AM05 predicts that Y2Sc2InN5 [R3m] ((11-20) plane strained biaxially by -1.5%) has a calculated smallest direct gap of 1.104 eV.
GW (G0W0 from PBE) gives hafnium zirconate (HfZrO4) [P-4m2] (uniaxial strain ε = +3% along [110]) a calculated smallest direct gap of 5.659 eV.
r2SCAN meta-GGA gives rhombohedral silver bismuth diselenide a calculated smallest direct gap of 1.092 eV.
r2SCAN meta-GGA predicts that K3Cu3As2 [R-3m] ((0001)-plane biaxial strain: +3%, cell clamped out of plane) has a calculated smallest direct gap of 1.542 eV.
HSE06@PBE gives Sr2MoWO8 [I-4] a calculated smallest direct gap of 5.741 eV.
DFT (PBE) gives a freestanding sheet of Cd2SSe a calculated smallest direct gap of 1.811 eV.
PW91 predicts that GeSiO4 [Cmmm] has a calculated smallest direct gap of 2.631 eV.
HSEsol gives sodium lanthanum titanate (NaLaTi2O6) [Cmmm] (lattice parameters set to NaLaHf2O6 values) a calculated smallest direct gap of 2.992 eV.
HSEsol gives GaB3N2As2 [Pmm2] a calculated smallest direct gap of 1.826 eV.
HSE06@PBE gives Y2TaNbO8 [C2] ((100) plane strained biaxially by -2.25%) a calculated smallest direct gap of 5.787 eV.
HSE06@PBE gives GeZrO3 [I4/m] (under 0.5 GPa pressure) a calculated smallest direct gap of 3.186 eV.
AM05+SOC gives rock-salt NaCl [Fm-3m] a calculated smallest direct gap of 5.162 eV. Measurements on it find a band gap of 9.0 eV (approximate, optical absorption).
r2SCAN meta-GGA predicts that GeSi3 [C2/m] has a calculated smallest direct gap of 1.084 eV.
HSEsol predicts that ZrTi3O8 [Cm] ((100) plane strained biaxially by +1.6%) has a calculated smallest direct gap of 4.461 eV.
HSE06 hybrid DFT gives Al4Se3S [P3m1] (on the lattice of Ga4Se3S) a calculated smallest direct gap of 2.681 eV.
DFT (PBE) gives SiGe2N4 [P21/m] (sheared by +3% between the [001] and [010] axes) a calculated smallest direct gap of 2.715 eV.
HSE06 hybrid DFT predicts that Pb3Zr2O7 [I4/mmm] has a calculated smallest direct gap of 3.053 eV.
DFT-LDA predicts that a freestanding sheet of PtSSe (biaxial strain ε_∥ = +3%) has a calculated smallest direct gap of 1.413 eV.
rSCAN gives HfSn2S6 [C2/m] (under 4.5 GPa pressure) a calculated smallest direct gap of 0.991 eV.
B3LYP gives Al3GaSb4 [P-43m] (under 3 GPa pressure) a calculated smallest direct gap of 1.874 eV.
DFT (PBEsol) predicts that cubic caesium lead bromide [Pm-3m] (uniaxial strain ε = +3% along [110]) has a calculated smallest direct gap of 1.299 eV.
HSE06@PBE gives SnPbSi2O8 [Imm2] (under 5 GPa pressure) a calculated smallest direct gap of 3.257 eV.
BLYP gives cristobalite-type boron arsenate ((110)-plane biaxial strain: +1.5%, cell clamped out of plane) a calculated smallest direct gap of 4.942 eV.
r2SCAN+D3(BJ) gives InGaSb2 [P3m1] (under 6 GPa pressure) a calculated smallest direct gap of 0.212 eV. As measured, Ga0.5In0.5Sb (alloy, F-43m) at ambient pressure has a band gap of 0.43 eV.